Calculated properties

[PBEsol + transition-state theory with r2SCAN vibrations] CuAl in C2/m, 0.2 at.% excess Cu, monoclinic angle β = 125° (remark: the same calculation in r2SCAN missed its lab check on diffusion in compounds; leaves out a mechanism that could be faster; a lower path may exist): activation energy for net-transport (not tracer) diffusion of Cu along the b axis at 300 °C = 1.80 eV, log10 D_Cu (cm²/s) at 100 °C, ∥ b, net transport, not tracer = -25.3, log10 D_Cu (cm²/s) at 300 °C, ∥ b, net transport, not tracer = -17.0, log10 D_Cu (cm²/s) at 400 °C, ∥ b, net transport, not tracer = -14.6
[LAK on r2SCAN geometries] amorphous In-Ga-Zn-O (In:Ga:Zn = 3:1:2), Zn atom (neighbours O at 1.92, 1.92 and 2.00 Å; nearest metal Ga at 2.88 Å; 2.09 Å from the defect) at an O vacancy (charge +1; the missing O was bonded to 1 In and 2 Zn; nearest metals In at 2.0 Å, Zn at 2.1 Å, Zn at 2.2 Å, In at 3.3 Å and Ga at 3.5 Å) (remark: not checked against measurements; a learned potential made the glass; the isotropic part lacks core polarization; this form is never the stable one in HSE06): contact hyperfine coupling to the Zn-67 nucleus = 54.7 MHz, principal ⁶⁷Zn HFCC (smallest in magnitude) = 48.3 MHz, principal value of A(⁶⁷Zn) with the second-largest magnitude = 49.7 MHz, ⁶⁷Zn hyperfine tensor eigenvalue of greatest magnitude = 66.1 MHz
[DFT-HSE06] diamond cubic Si in Fd-3m, Cu on Si's site, net spin 1 μB at charge 0 and 0 μB at charge -1 (remark: the spin is unsure; a lower electronic state was found; the carrier changes its orbital on the way; such barriers missed their lab check, and real ones can be far lower): activation barrier for capture of an electron at charge 0, Marcus model = 0.33 eV, Marcus hole-capture barrier, q = -1 = 0.10 eV
[RPBE//rev-vdW-DF2] CH2CHCH2* → CH2CCH2* + H* on the Si-terminated NiSi2(111) surface: forward activation barrier from the adsorbed reactant = 1.42 eV
[r2SCAN+rVV10//rev-vdW-DF2] reaction Al(CH3O)* → Al* + CH3O* on Al-terminated Al3Ta(110) (remark: this method puts whole depositions too far uphill): reaction energy with each species adsorbed separately = -0.30 eV
[r2SCAN+rVV10] (010) surface of θ (C2/m) Al2O3, bare, lowest termination found (remark: not checked against measurements): surface energy = 2.29 J/m²
[LAK on r2SCAN geometries] amorphous InGaZnO4, O atom (bonded to 2 Ga and 1 Zn; 3.92 Å from the defect) at interstitial H (charge +1; as a hydroxyl; nearest metals Ga at 2.3 Å, Zn at 2.5 Å, Zn at 2.5 Å, In at 2.6 Å and Zn at 2.7 Å) (remark: such values missed their lab check; a learned potential made the glass): ¹⁷O QCC (C_Q) = 5.55 MHz
[r2SCAN+rVV10//rev-vdW-DF2] scission of surface-bound CCHCHCHC into surface-bound CHCHCHC and a carbon adatom on Ru(10-11) (remark: the same calculation in rev-vdW-DF2 missed its lab check): forward activation barrier from the adsorbed reactant = 1.42 eV
[LAK + Boltzmann transport with a constant mean free path] Zr7P4 in C2/m, r2SCAN structure, axes b < c < a (remark: not checked against measurements): [ρ(B) − ρ(0)]/ρ(0) (orbital, B ⊥ J, mean of three axes, Bλ = 100 T nm) = 3.8 %, [ρ(B) − ρ(0)]/ρ(0) (orbital, B ⊥ J, mean of three axes, Bλ = 1000 T nm) = 89 %, orbital Δρ/ρ (B ∥ I, three-axis average, Bℓ = 100 T nm) = 2.0 %, orbital Δρ/ρ (B ∥ I, three-axis average, Bℓ = 1000 T nm) = 32 %
[r2SCAN+rVV10] SiH2 on clean Mo(110), non-dissociative adsorption, θ = 0.89 nm⁻² (remark: this method missed its lab check; at best metastable, as a reacted form is lower in r2SCAN+rVV10): adsorption energy (negative if bound) = -4.84 eV
[rev-vdW-DF2] elementary step MoOCl* + * → MoO* + Cl* on tetragonal MoSi2(112) with Si termination: d(Mo–Cl) at the transition state for the bond being cleaved = 3.03 Å, ν_imag of the transition state (magnitude, slab frozen) = 127 cm⁻¹, net adsorbate charge at the transition state from Bader analysis = -1.27 e, ZPE correction to the forward barrier = -0.02 eV
[ωB97X-D3(BJ)] gas-phase formation of IrH(CO)3 and Al(CH3)2Cl from IrCl(CO)3 and AlH(CH3)2 via ligand exchange: first reactant's reacting Ir–Cl bond length = 2.33 Å, Mayer bond index for the Ir-Cl bond that reacts in the first reactant = 0.75, net charge on the Ir atom in reactant 1 by Hirshfeld partitioning = 0.00 e, length of the aluminum–hydrogen bond that reacts in the second reactant = 1.59 Å, second-reactant Mayer bond order for the Al–H bond that undergoes reaction = 0.94, q(Al) (Hirshfeld, second reactant) = 0.55 e